Q: What does SOGGA give for cesium iodate (space group Pmn2<sub>1</sub>, orthorhombic)?
A: The enthalpy of formation is -1.1 eV per atom.
In experiments on CsIO3 (phase not stated), the formation enthalpy is -526.3 kJ/mol (298 K).

Q: What does MACE-MPA-0 (machine-learned potential) give for Pt<sub>2</sub>Pd<sub>3</sub>Fe<sub>4</sub> (space group Imm2, orthorhombic)?
A: The enthalpy of formation is -0.1 eV per atom.

Q: What does r2SCAN give for NiCu<sub>4</sub>Pt<sub>2</sub>Rh (space group I4/mmm, tetragonal)?
A: The enthalpy of formation is 0.0 eV per atom.

Q: What does LDA give for orthorhombic BaAu₂GeTe₄ (space group I222) (remark: doubtful: it includes the strain energy of another functional's geometry)?
A: The enthalpy of formation is -0.4 eV per atom.

Task: estimate the PET-OMat-S (machine-learned potential) result for Ag<sub>3</sub>Au<sub>4</sub>Pd (space group I4/mmm, tetragonal).
Answer: enthalpy of formation -0.1 eV per atom

Task: estimate the SevenNet-l3i5 (machine-learned potential) result for SiSn (space group Pmna, orthorhombic).
Answer: enthalpy of formation 0.1 eV per atom

Q: What does r²SCAN+D3(BJ)-ATM give for Ir<sub>2</sub>V (space group I4<sub>1</sub>/amd, tetragonal)?
A: The enthalpy of formation is -0.5 eV per atom.

Q: What does MS0 give for Al<sub>4</sub>CdAsP<sub>3</sub>S (space group Pm, monoclinic) (remark: doubtful: it includes the strain energy of another functional's geometry)?
A: The enthalpy of formation is -0.7 eV per atom.

Q: What does SevenNet-0 (machine-learned potential) give for Sn<sub>3</sub>Y<sub>5</sub>LaN<sub>2</sub> (space group Imm2, orthorhombic)?
A: The enthalpy of formation is -1.1 eV per atom.

Q: What does SevenNet-0 (machine-learned potential) give for InAu<sub>4</sub>Sb<sub>3</sub>O<sub>8</sub> (space group R-3m, rhombohedral)?
A: The enthalpy of formation is -0.7 eV per atom.

Task: estimate the SevenNet-0 (machine-learned potential) result for Al<sub>2</sub>Ag<sub>5</sub> (space group R-3m, rhombohedral).
Answer: enthalpy of formation 0.0 eV per atom

Task: estimate the PET-OMAD-S (machine-learned potential) result for In<sub>2</sub>Hf<sub>6</sub>N (space group P-3m1, trigonal).
Answer: enthalpy of formation -0.6 eV per atom